Computed values

BaZnAlSi2 (space group I-4m2) by hybrid DFT (HSE06) → electronic DOS in a window of about ±0.4 eV centered on the Fermi energy 0.304 states/eV per atom
La2ZnPtO6 (space group R-3) by SevenNet-0 (machine-learned potential) (remark: without LO-TO splitting) → highest phonon wavenumber at q = 0 (without LO–TO splitting) 621 1/cm
CrFeSi (space group F-43m), (110)-oriented surface, t_film = 5.6 Å by DFT (PBEsol) → vacuum work function 4.8 eV
CrMn2Ni (space group Fm-3m) by PBEsol+DMFT → highest long-lived on-site d-electron moment in the paramagnetic (PM) phase 1.844 Bohr magnetons, largest instantaneous d-electron local moment 2.658 Bohr magnetons, mass enhancement m*/m 3.235